Simulation summary

| Compound | Symmetry | Theory | Result |
|---|---|---|---|
| SrCaCuSb<sub>2</sub> | Cmc2<sub>1</sub> | r2SCAN+rVV10 | reflectance (450 nm) 35 %; reflectance (550 nm) 29 %; reflectance (633 nm) 22 %; reflectance (650 nm) 22 % |
| NiSc7I12 | R-3 | r2SCAN+rVV10 shifted to the HSE06 gap | refractive index at long wavelengths 2.77; electronic permittivity 7.67; refractive index at 589 nm 2.08; birefringence at long wavelengths 0.253; birefringence at 589 nm 0.705; onset of direct absorption at 1 per μm 0.97 eV |